Calculated properties

Task: estimate the GGA-PBEsol result for HfO2 (hafnium oxide) (P21/c) (baddeleyite structure, axes a < b < c, β = 100°, in tension along [101], other stresses relaxed) (remark: the same calculation in r2SCAN missed its lab check).
Answer: ideal tensile strength σ_ideal at the first Cauchy stress maximum 10.7 GPa